compound & space group & method & result & observed \\
\hline
Al & Fm-3m & PBE & density of states within about 0.2 eV of the Fermi level 0.383 states/eV per atom; mean Fermi velocity 14.92 10⁵ m/s; shear modulus (Hill average) 33.23 GPa; Young's modulus (Hill average) 87.25 GPa; elastic constant C11 117.8 GPa; elastic constant C12 57.57 GPa & shear modulus = 25.5 GPa (polycrystal, 293 K), Young's modulus = 68.9 GPa (fcc, 298 K), C11 = 108.2 GPa (single crystal, 293 K, isothermal), C12 = 62.2 GPa (fcc, single crystal, 298 K) \\
Ta2Co12P7 & P-6 & SevenNet-0 (machine-learned potential) & energy of formation -0.7 eV per atom & - \\